At the DD-PBE0 on HSE06 geometries level, a Hf monovacancy (VHf) in o-hafnium oxide in Pca21 (charge -3, spin 1/2, about C1 symmetry, nucleus: Hf with 7 O at 2.00 to 2.27 Å, 2.12 Å from the atom with the most spin) (remark: this charge is never the stable one; the electron may be partly the host's own; the isotropic part lacks core polarization) shows an isotropic component of the ¹⁷⁷Hf hyperfine tensor of -21.8 MHz and an axial part (A∥ − A_iso)/2 of the ¹⁷⁷Hf hyperfine tensor of -0.69 MHz.